When an O atom (bonded to 1 Ga and 3 Zn; 3.29 Å from the defect) at interstitial H (charge +1; as a hydroxyl; nearest metals Ga at 2.2 Å, Zn at 2.3 Å, Zn at 2.3 Å, Zn at 2.7 Å and Zn at 2.8 Å) in amorphous phase of In-Ga-Zn-O with 1:3:6 cation stoichiometry is calculated with r2SCAN (remark: such values missed their lab check; a learned potential made the glass; includes a lasting rearrangement of the glass), the ¹⁷O quadrupole coupling constant (C_Q) is 5.58 MHz and the EFG asymmetry parameter η is 0.57.